Calculated properties

Crystal & Case & Theory & Remark & Longitudinal surface stress along the 5.21 Å edge of the surface cell (negative if compressive) [N/m] & τ$_⊥$ (surface stress normal to the 5.21 Å cell edge, tension positive) [N/m] \\
\hline
a free-standing (-101) film of 8 cation layers cut from monoclinic (P21/c) Hf0.5Zr0.5O2 & Hf and Zr in alternate planes, with 1 NH3 taken up on each face per 35 Å² cell & r²SCAN+rVV10 & not checked against measurements & -1.78 & 4.19 \\